DFT results

r2SCAN on HSE06 geometries predicts that an Ir-for-Si substitution in alpha-quartz SiO2 in P3_221 (charge +2, spin 1/2, about C2 symmetry, nucleus: Ir with 4 O at 1.77 to 1.80 Å, part of the defect and with the most spin) (remark: transition-metal guests' couplings missed their lab check; the orbital term is left out, and may be large; the isotropic part lacks core polarization; in a test radical the isotropic part was over 25% off the all-electron value) has an axial ¹⁹³Ir hyperfine coupling b (A∥ = a + 2b) of -14.8 MHz.